When the Ga_Au defect in gold (Au) (12.5% Ga doping) is calculated with PBE (remark: doubtful: the k-mesh, or the interpolation on it, may be too coarse), the density of states within about 0.4 eV of the Fermi energy is 0.321 states/eV per atom.